Simulation summary

| Compound | Symmetry | Functional | Result | experiment |
|---|---|---|---|---|
| NiSrBaGe | R3m | r²SCAN+rVV10 | quadrupole coupling size (Sr) 4.02 MHz; highest NQR line (Sr) 0.670 MHz; field gradient Vzz (Ni) 3.53 ×10²¹ V/m²; field gradient's asymmetry (Ni) 0.00; quadrupole coupling size (Ni) 13.8 MHz; highest NQR line (Ni) 6.92 MHz | - |
| SnMg$_{2}$Ag$_{3}$S$_{6}$ | C2/m | r2SCAN meta-GGA | states at the Fermi level 0.49 per eV per atom | - |
| Cu5Au6Ge | Cmmm | r2SCAN meta-GGA | interband ε2 (0.5 eV) 106; interband ε2 (0.75 eV) 65; interband ε2 (1 eV) 36; interband ε2 (1.25 eV) 20; interband ε2 (1.5 eV) 12; interband ε2 (2 eV) 8.5 | - |
| Ga$_{2}$CaS$_{4}$ | Cccm | HSE06 hybrid DFT | theoretical least direct gap 3.92 eV; theoretical band gap with spin-orbit coupling 3.78 eV | Ga2CaS4 (orthorhombic, Fddd): band gap 4.2 eV |
| Pb$_{2}$TlNaI$_{6}$ | R3 | r²SCAN+rVV10 | formation energy -0.83 eV/atom | - |
| Bi$_{2}$Y$_{4}$N | I4/mmm | r²SCAN+rVV10 | interband ε2 (3 eV) 12; interband ε2 (5 eV) 11 | - |
| InMnBr$_{2}$Cl | P2$_{1}$/m | r²SCAN+U+rVV10 | magnetic moment 0.00 μB/atom | - |
| Rh$_{2}$PtS$_{4}$ | Fd$\bar{3}$m | r2SCAN meta-GGA | mean Bader basin volume (Pt) 21.8 Å³; mean Bader basin volume (Rh) 13.8 Å³; mean Bader basin volume (S) 17.7 Å³ | - |
| C$_{7}$H$_{15}$NaO$_{7}$Te | P2$_{1}$ | r²SCAN+rVV10 | electron effective mass 2.00 m_e | - |
| Cu$_{5}$Si$_{2}$Te$_{7}$ | C2 | r²SCAN+rVV10 | volume 25.4 Å³/atom | - |
| InPd$_{4}$Fe | C2/m | r2SCAN meta-GGA | volume 15.3 Å³/atom | - |
| PtNiMnNb | Pmmm | r2SCAN meta-GGA | reflectance (450 nm) 61 %; reflectance (550 nm) 60 %; reflectance (633 nm) 60 %; reflectance (650 nm) 61 % | - |
| Rb5Tl3O | Cmcm | r2SCAN meta-GGA | density 5.15 g/cm³ | - |
| Sr2CoWO6 | C2/m | r²SCAN+U | sizes of spin moments (with spin-orbit coupling, Co) 2.62 μB | - |
| In$_{7}$Au$_{3}$La | R$\bar{3}$c | r2SCAN meta-GGA | mean Bader basin volume (La) 24.3 Å³; mean Bader basin volume (Au) 26.3 Å³; mean Bader basin volume (In) 22.0 Å³ | - |
| H2O | Cmc21 | r²SCAN+rVV10 | distance to the next valence band 0.00 eV | - |